Calculated properties

Crystal  Case  Functional  Remark  Result
wurtzite ZnO  Zn interstitial, charge +2, atom: O with 5 Zn at 2.03 to 2.14 Å, 2.0 Å from the defect  PBEsol ΔSCF on r2SCAN geometries  such values missed their lab check  O 1s core-level binding energy shift from the defect-free crystal 1.03 eV
gas-phase negative ion formation via e⁻ + GeF3(NH2) → GeF2(NH2)⁻ + F  -  CCSD(T)//ωB97X-D3(BJ)  not checked against measurements  thermodynamic energy threshold E_thr at 0 K 2.67 eV
the reaction Ru(acac)2* → Ru(acac)* + acac* on Ru(10-11)  acac: acetylacetonate  harmonic transition-state theory on RPBE//rev-vdW-DF2  no saddle, and the path may rise further  log10 of the rate constant of the forward reaction in s⁻¹ at 200 °C 5.8; log10 of the rate constant of the forward reaction in s⁻¹ at 300 °C 7.2; log10 of the rate constant of the forward reaction in s⁻¹ at 400 °C 8.3
amorphous Si3N4, surface groups: 4.3 NH2/nm² + 4.3 NH/nm²  reaction [C7H5O2]* + HfCl4 → Cl* + [C7H5O2]HfCl3 at a full inhibitor layer of benzoic acid (bound by PhCOOH + NH2* → C7H5O2* + NH3; 4.3 per nm²), less one molecule per cell,, 1.16 nm² periodic slab, gas held at 10 Pa  transition-state theory on optB88-vdW//r2SCAN+rVV10  not checked against measurements; its edge-sharing tetrahedra may be unusually reactive; one patch of a glass that a learned potential made; the slab has a lower form; with estimated vibrations  log10(net TOF / s⁻¹) at 150 °C, without competing reactions -16.5; log10(net TOF / s⁻¹) at 250 °C, without competing reactions -13.7; log10(net TOF / s⁻¹) at 350 °C, without competing reactions -11.8
a single Ni adatom on Ni(110)  -  transition-state theory on RPBE  the same calculation in r2SCAN+rVV10 missed its lab check on barriers  jump rate per path along the easiest diffusion direction at 25 °C 6.4e+06 s⁻¹; jump rate per path along the easiest diffusion direction at 100 °C 8.1e+07 s⁻¹; jump rate per path along the easiest diffusion direction at 250 °C 1.5e+09 s⁻¹; jump rate per path along the easiest diffusion direction at 400 °C 7.2e+09 s⁻¹
the reaction NiCl2* + H* → NiCl* + HCl* on Ni-terminated δ-Ni2Si(100) (axes b < a < c)  -  rev-vdW-DF2  this method missed its lab check; the saddle has no imaginary mode on a rigid slab  E_TS − E_IS, with the reactants adsorbed separately as the initial state 1.15 eV
an isolated pair of neutral Te and W atoms  lowest electronic state found  scalar-relativistic r2SCAN  -  E(HOMO) at a distance of 0.4 Å -5.43 eV; E(HOMO) at a distance of 0.45 Å -4.95 eV; E(HOMO) at a distance of 0.5 Å -5.53 eV; E(HOMO) at a distance of 0.6 Å -5.12 eV; E(HOMO) at a distance of 0.7 Å -4.74 eV; E(HOMO) at a distance of 0.8 Å -4.64 eV
non-crystalline As2Se3  reaction As-As + H2O → As-OH + H-As of one molecule with one As-As bond, at the bond giving the lowest saddle point located  PBE0-D3(BJ) on r2SCAN+rVV10 geometries  barely checked against measurements; a learned potential made the glass; probably about 0.2 eV too low, to judge by coupled cluster on molecules; a higher saddle may lie on the way  E_a (from the molecule's lowest state next to the bond) 1.37 eV